Ba2Au6ZnBi (space group C2/m, No. 12); r2SCAN meta-GGA; nearest-neighbour Au–Zn distance 2.56 Å; nearest-neighbour Au–Bi distance 2.96 Å; nearest-neighbour Ba–Au distance 3.37 Å
Cs3Cu2Cl7 (space group Ccce, No. 68); r2SCAN+U+rVV10; nearest-neighbour Cu–Cl distance 2.24 Å; nearest-neighbour Cs–Cl distance 3.46 Å
Y2W2O9 (space group P21/c, No. 14); r2SCAN meta-GGA; nearest-neighbour W–O distance 1.79 Å; nearest-neighbour Y–O distance 2.27 Å
Sc3RuIn3Ge2 (space group P-62m, No. 189); r2SCAN meta-GGA; nearest-neighbour In–Ge distance 2.71 Å; nearest-neighbour Ru–In distance 2.72 Å; nearest-neighbour Sc–Ru distance 2.85 Å
ZnPtTeO6 (space group P42nm); r2SCAN meta-GGA; nearest-neighbour Te–O distance 1.94 Å; nearest-neighbour Pt–O distance 2.00 Å; nearest-neighbour Zn–O distance 2.03 Å
Eu2Pd3Si (space group R-3m, No. 166); r2SCAN meta-GGA; nearest-neighbour Pd–Si distance 2.63 Å; nearest-neighbour Eu–Pd distance 3.04 Å
ordered Mg0.5Zn0.5Ag (space group Imm2, No. 44); r2SCAN meta-GGA; nearest-neighbour Ag–Zn distance 2.79 Å; nearest-neighbour Mg–Ag distance 2.79 Å
La5Rh4Si10 (space group P4/mbm, No. 127); r2SCAN meta-GGA; nearest-neighbour Rh–Si distance 2.39 Å; smallest silicon–silicon separation d_min 2.44 Å; nearest-neighbour La–Si distance 3.04 Å
GaGeI (space group Cmcm, No. 63); r2SCAN+rVV10; nearest-neighbour Ga–Ge distance 2.44 Å; nearest-neighbour Ga–I distance 2.72 Å
NaCuHf2Se5 (space group Cmcm, No. 63); r2SCAN meta-GGA; nearest-neighbour Cu–Se distance 2.40 Å; nearest-neighbour Hf–Se distance 2.67 Å; nearest-neighbour Na–Se distance 3.07 Å
MgPd3Ag2 (space group Cmmm); r2SCAN meta-GGA; nearest-neighbour Mg–Pd distance 2.69 Å; nearest-neighbour Pd–Ag distance 2.73 Å
V6NiGa (space group Pm-3); r2SCAN meta-GGA; smallest vanadium–vanadium separation d_min 2.28 Å; nearest-neighbour V–Ni distance 2.61 Å; nearest-neighbour V–Ga distance 2.64 Å
Cr3Fe (space group Pm-3n, No. 223); r2SCAN meta-GGA; smallest chromium–chromium separation d_min 2.29 Å; nearest-neighbour Cr–Fe distance 2.56 Å
Mg2ZnSb2 (space group P3m1, No. 156); r2SCAN meta-GGA; nearest-neighbour Zn–Sb distance 2.76 Å; nearest-neighbour Mg–Sb distance 2.78 Å
ordered Ba0.75Sr0.0625Ca0.1875 (space group P4/mmm, No. 123); r2SCAN meta-GGA; smallest barium–barium separation d_min 4.29 Å; nearest-neighbour Ba–Ca distance 4.30 Å; nearest-neighbour Ba–Sr distance 4.37 Å
Cs2Rb3AtO6 (space group C2/m); r2SCAN meta-GGA; nearest-neighbour At–O distance 2.02 Å; nearest-neighbour Rb–O distance 2.80 Å; nearest-neighbour Cs–O distance 2.92 Å
Sr5Au2Bi5 (space group C2/m); r2SCAN+rVV10; nearest-neighbour Au–Bi distance 2.82 Å; smallest bismuth–bismuth separation d_min 3.21 Å; nearest-neighbour Sr–Au distance 3.38 Å; nearest-neighbour Sr–Bi distance 3.40 Å
La2Mg4CoPd (space group Amm2, No. 38); r2SCAN meta-GGA; nearest-neighbour Mg–Co distance 2.80 Å; nearest-neighbour Mg–Pd distance 2.80 Å; nearest-neighbour La–Co distance 2.95 Å; nearest-neighbour La–Pd distance 2.95 Å
LaLu3S6 (space group P21/m, No. 11); r2SCAN meta-GGA; nearest-neighbour Lu–S distance 2.60 Å; nearest-neighbour La–S distance 2.93 Å
BaAgBe2Cl8 (space group R-3, No. 148); r2SCAN meta-GGA; nearest-neighbour Be–Cl distance 2.02 Å; nearest-neighbour Ag–Cl distance 2.62 Å; nearest-neighbour Ba–Cl distance 3.41 Å
Na2ReF6 (space group P42/mnm, No. 136); r2SCAN meta-GGA; nearest-neighbour Re–F distance 1.96 Å; nearest-neighbour Na–F distance 2.25 Å
Ca2InCl5 (space group Cmcm, No. 63); r2SCAN+rVV10; nearest-neighbour Ca–Cl distance 2.68 Å; nearest-neighbour In–Cl distance 2.91 Å
Ni6AlSb (space group P4/mmm); r2SCAN meta-GGA; nearest-neighbour Ni–Al distance 2.49 Å; smallest nickel–nickel separation d_min 2.49 Å; nearest-neighbour Ni–Sb distance 2.56 Å
Y4Ag2In5 (space group P2/m, No. 10); r2SCAN meta-GGA; smallest silver–silver separation d_min 2.78 Å; nearest-neighbour Ag–In distance 2.91 Å; smallest indium–indium separation d_min 3.04 Å; nearest-neighbour Y–Ag distance 3.07 Å
C14H14Br2N4Pb (space group P2/c, No. 13); r2SCAN+rVV10; nearest-neighbour C–H distance 1.08 Å; nearest-neighbour C–N distance 1.29 Å; smallest carbon–carbon separation d_min 1.38 Å; nearest-neighbour Pb–N distance 2.67 Å; nearest-neighbour H–Br distance 2.75 Å
Ba2NpVO6 (space group Fm-3m, No. 225); r2SCAN meta-GGA; nearest-neighbour V–O distance 1.99 Å; nearest-neighbour Np–O distance 2.18 Å; nearest-neighbour Ba–O distance 2.95 Å
NdPd2Ge (space group Pnma, No. 62); r2SCAN meta-GGA; nearest-neighbour Pd–Ge distance 2.55 Å; nearest-neighbour Nd–Pd distance 3.05 Å
RbMnHfF7 (space group Cmcm, No. 63); r2SCAN+U; nearest-neighbour Hf–F distance 2.02 Å; nearest-neighbour Mn–F distance 2.14 Å; nearest-neighbour Rb–F distance 2.91 Å
Cs2BeHfSe4 (space group Fddd, No. 70); r2SCAN+rVV10; nearest-neighbour Be–Se distance 2.31 Å; nearest-neighbour Hf–Se distance 2.48 Å; nearest-neighbour Cs–Se distance 3.63 Å
Ce2TiTaN5 (space group Cmc21, No. 36); r2SCAN meta-GGA; nearest-neighbour Ti–N distance 1.90 Å; nearest-neighbour Ta–N distance 2.01 Å; nearest-neighbour Ce–N distance 2.31 Å
FrLaS2 (space group P63/mmc, No. 194); r2SCAN+rVV10; nearest-neighbour La–S distance 2.92 Å; nearest-neighbour Fr–S distance 3.58 Å
SrIn2N2 (space group P63/mmc); r2SCAN meta-GGA; nearest-neighbour In–N distance 2.28 Å; nearest-neighbour Sr–N distance 2.63 Å